We ran PBEsol on Pb2HgS3 (space group C2/m, #12) and found that its shear modulus (Hill average) is 20.34 GPa, its Young's modulus (Hill average) is 53.42 GPa, its Poisson's ratio (Hill average) is 0.313, its longitudinal speed of sound in a polycrystal is 3.048 km/s, its transverse speed of sound in a polycrystal is 1.590 km/s and its elastic Debye temperature is 182.5 K.
When chalcopyrite LiGaSe2 is calculated with SevenNet-0 (machine-learned potential), the shear modulus (Hill average) is 14.71 GPa, the Young's modulus (Hill average) is 38.23 GPa, the elastic constant C11 is 44.90 GPa, the elastic constant C12 is 21.79 GPa, the elastic constant C13 is 27.20 GPa and the elastic constant C33 is 44.73 GPa.
When In6N2PAs3 (space group P3m1, #156) is calculated with MACE-MPA-0 (machine-learned potential), the shear modulus (Hill average) is 22.46 GPa, the Young's modulus (Hill average) is 60.20 GPa, the elastic constant C11 is 97.72 GPa, the elastic constant C12 is 48.10 GPa, the elastic constant C13 is 40.37 GPa and the elastic constant C33 is 112.6 GPa.
When Li6PN (space group P-3m1, #164) (superlattice, 2/2 stacking) is calculated with PET-OMat-S+D3(BJ) (machine-learned potential), the shear modulus (Hill average) is 22.08 GPa, the Young's modulus (Hill average) is 58.11 GPa, the Poisson's ratio (Hill average) is 0.316, the longitudinal speed of sound in a polycrystal is 7.032 km/s, the transverse speed of sound in a polycrystal is 3.648 km/s and the elastic Debye temperature is 549.3 K.
We ran PET-OMAD-S (machine-learned potential) on ordered In0.8Al0.2As (space group I-4m2, #119) and found that its shear modulus (Hill average) is 25.93 GPa, its Young's modulus (Hill average) is 67.21 GPa, its elastic constant C11 is 96.04 GPa, its elastic constant C12 is 24.96 GPa, its elastic constant C13 is 44.08 GPa and its elastic constant C33 is 76.24 GPa.
We ran PET-OMat-S (machine-learned potential) on GaGe2P (space group I-42d, #122) and found that its shear modulus (Hill average) is 39.87 GPa, its Young's modulus (Hill average) is 97.66 GPa, its elastic constant C11 is 98.13 GPa, its elastic constant C12 is 39.41 GPa, its elastic constant C13 is 39.99 GPa and its elastic constant C33 is 97.32 GPa.
We ran PET-OMat-S (machine-learned potential) on ZnAl2B6 (space group P6/mmm, #191) and found that its shear modulus (Hill average) is 78.73 GPa, its Young's modulus (Hill average) is 205.8 GPa, its elastic constant C11 is 528.2 GPa, its elastic constant C12 is 113.3 GPa, its elastic constant C13 is -12.50 GPa and its elastic constant C33 is 409.6 GPa.
When Ta2RhCo (space group P4/mmm, #123) is calculated with PET-OMat-S (machine-learned potential), the shear modulus (Hill average) is 61.68 GPa, the Young's modulus (Hill average) is 168.9 GPa, the elastic constant C11 is 291.9 GPa, the elastic constant C12 is 148.0 GPa, the elastic constant C13 is 185.8 GPa and the elastic constant C33 is 328.3 GPa.
When In6P5As (space group Pmm2, #25) is calculated with GFN1-xTB (tight binding), the shear modulus (Hill average) is 22.20 GPa, the Young's modulus (Hill average) is 59.79 GPa, the Poisson's ratio (Hill average) is 0.347, the Vickers hardness (empirical estimate) is 3.352 GPa, the longitudinal speed of sound in a polycrystal is 4.468 km/s and the transverse speed of sound in a polycrystal is 2.164 km/s.
We ran PET-OMAD-S (machine-learned potential) on Ta8ZrNb3 (space group C2/m, #12) and found that its shear modulus (Hill average) is 21.95 GPa, its Young's modulus (Hill average) is 62.92 GPa, its highest zone-centre vibration of the computed cell is 182.3 cm⁻¹, its energy of mixing from Ta2Nb and Ta2Zr in the I4/mmm structure is 10.79 meV/atom, its Poisson's ratio (Hill average) is 0.433 and its longitudinal speed of sound in a polycrystal is 3.643 km/s.
We ran PET-OMat-S (machine-learned potential) on CdY3N (space group Pmmm, #47) and found that its shear modulus (Hill average) is 33.86 GPa, its Young's modulus (Hill average) is 85.69 GPa, its Poisson's ratio (Hill average) is 0.265, its longitudinal speed of sound in a polycrystal is 4.313 km/s, its transverse speed of sound in a polycrystal is 2.438 km/s and its elastic Debye temperature is 284.2 K.
When Ti2Pt2PbSi (space group P-4m2, #115) is calculated with PET-OMAD-S (machine-learned potential), the shear modulus (Hill average) is 60.16 GPa, the Young's modulus (Hill average) is 159.1 GPa, the elastic constant C11 is 237.4 GPa, the elastic constant C12 is 90.93 GPa, the elastic constant C13 is 118.7 GPa and the elastic constant C33 is 209.5 GPa.
When BaAuSn2Ge (space group I4mm, #107) is calculated with SevenNet-l3i5 (machine-learned potential), the shear modulus (Hill average) is 8.39 GPa, the Young's modulus (Hill average) is 23.85 GPa, the elastic constant C11 is 57.06 GPa, the elastic constant C12 is 43.13 GPa, the elastic constant C13 is 46.05 GPa and the elastic constant C33 is 67.71 GPa.
We ran PET-OMat-S (machine-learned potential) on SrLaPt2Ge6 (space group Amm2, #38) and found that its shear modulus (Hill average) is 36.61 GPa, its Young's modulus (Hill average) is 96.08 GPa, its Poisson's ratio (Hill average) is 0.312, its longitudinal speed of sound in a polycrystal is 4.001 km/s, its transverse speed of sound in a polycrystal is 2.090 km/s and its elastic Debye temperature is 252.9 K.
When ordered Hf0.25Zr0.75VSn (space group Amm2, #38) is calculated with SevenNet-0 (machine-learned potential) (remark: doubtful: it relaxed to a cell whose proportions differ from the given one's by over 8%), the shear modulus (Hill average) is 23.59 GPa, the Young's modulus (Hill average) is 64.71 GPa, the highest zone-centre vibration of the computed cell is 240.1 cm⁻¹, the energy of mixing from HfVSn and ZrVSn in the I4/mmm structure is -0.089 meV/atom, the Poisson's ratio (Hill average) is 0.372 and the longitudinal speed of sound in a polycrystal is 3.885 km/s.
When chalcopyrite CuInS2 (space group I-42d) is calculated with PBEsol, the shear modulus (Hill average) is 26.55 GPa, the Young's modulus (Hill average) is 71.30 GPa, the elastic constant C11 is 96.04 GPa, the elastic constant C12 is 64.57 GPa, the elastic constant C13 is 65.61 GPa and the elastic constant C33 is 96.99 GPa.